Simulation summary

## InCsBr2 (C2/c), (001)-oriented surface, 10.0 Å film
r2SCAN results
CBM depth below vacuum: 1.93 eV